| compound | symmetry | system | method | remark | result |
|---|---|---|---|---|---|
| TiRhCu | C2/c | +3% biaxial strain in the (010) plane | GGA-PBEsol | - | volume 14.1 A^3/atom |
| Ga₂AlNP₂ | I4̄m2 | -3.6% biaxial strain in the (001) plane | r²SCAN | - | strain energy per atom 25.55 meV atom⁻¹; mean in-plane normal stress in the tension-positive convention -6.884 GPa |
| stannite Cu₂CdSnS₄ | I4̄2m | +2.4% uniaxial strain along [100] | r²SCAN | - | strain energy per atom 1.635 meV atom⁻¹; axial stress under uniaxial loading (tensile positive) 1.063 GPa |
| M'-GdTaO₄ | - | +2% biaxial strain in the (001) plane | PET-OMat-S (machine-learned potential) | without LO-TO splitting | highest-frequency Γ mode without LO–TO splitting 763 1/cm |
| yttrium gallium aluminum nitride YGaAl₃N₅ | Imm2 | +1% biaxial strain in the (100) plane | GGA-PBEsol | without LO-TO splitting | highest-frequency Γ mode without LO–TO splitting 762 1/cm |
| LaGaOSe2 | Aem2 | - | HSE | - | electron band mass 1.20 m0 |
| lithium gold selenide Li₃AuSe₂ | R3̄c | - | GW (G₀W₀@HSE06) | - | theoretical Eg (direct) 3.657 eV |
| ordered Hg₀.₈Zn₀.₂S₀.₄Te₀.₆ | R3m | - | Stillinger-Weber (force field) | - | shear modulus (VRH average) 16.70 GPa; Hill-averaged Young's modulus 45.13 GPa; elastic constant C11 71.80 GPa; elastic constant C12 39.06 GPa; elastic constant C13 38.21 GPa; elastic constant C33 81.66 GPa |
| Ba-Pd-Sn compound BaPdSn | P6₃/mmc | on the lattice of BaCuSn | HSE | - | theoretical Eg 0.00 eV |
| RbCd₂BO₃BrCl | R3 | - | GGA-PBEsol | - | theoretical Eg (direct) 3.247 eV |
| SrAlGaPo4 | I222 | - | HISS | - | polycrystalline transverse sound velocity 1.454 km/s; elastic Debye temperature θD 145.9 K |
| potassium lanthanum niobium oxide KLa₂NbO₆ | C2/m | +1% biaxial strain in the (001) plane | HSE | without LO-TO splitting | highest-frequency Γ mode without LO–TO splitting 809 1/cm |
| zirconium vanadium carbide ZrV₂C | P6₃/mmc | - | r2SCAN+SOC | - | ΔEf -0.29 eV per atom |
| AlPd3 | Pm-3m | - | HISS | - | volume 14.5 A^3/atom |
| wurtzite ZnO | P6₃mc | +0.5% uniaxial strain along [1-100] | rigid-ion Morse (force field) | - | lowest zone-centre optic mode frequency (negative when imaginary) 111.2 1/cm |
| K2CdF6 | Fm-3m | on the lattice of Rb2CdF6 | r²SCAN | without LO-TO splitting | highest-frequency Γ mode without LO–TO splitting 472 1/cm |
| Cd-Zn-Sn compound Cd₃Zn₂Sn | P4/mmm | - | PET-OMAD-S (machine-learned potential) | - | volume 19.7 A^3/atom |
| In2Ga3AlP6 | P-4m2 | - | LAK | - | theoretical Eg 2.04 eV |
| ordered HfIn₀.₅Al₀.₅ | I4̄m2 | - | r²SCAN | - | volume 20.4 A^3/atom |
| W-Ru compound W₃Ru | Pm3̄n | - | HSE | - | density of states N(E) averaged over approximately EF ± 0.2 eV 0.654 states/eV per atom |
| Ba2SrAg | P4mm | on the lattice of Ba2SrZn | vdW-DF3-opt2 | - | density of states N(E) averaged over approximately EF ± 0.2 eV 1.012 states/eV per atom; mean magnitude of the group velocity on the Fermi surface 3.042 10⁵ m/s |
| MgLu₂GeO₆ | R3 | +2.4% biaxial strain in the (0001) plane | SevenNet-0 (machine-learned potential) | - | strain energy per atom 13.99 meV atom⁻¹; mean in-plane normal stress in the tension-positive convention 7.996 GPa |
| Ca-La-Zn compound CaLa₂Zn | P4mm | - | GGA-PBEsol | - | elastic Debye temperature θD 207.7 K |
| ordered PbSe₀.₈Te₀.₂ | R3̄m | at 6 GPa | GFN1-xTB (tight binding) | - | lowest zone-centre optic mode frequency (negative when imaginary) 32.35 1/cm |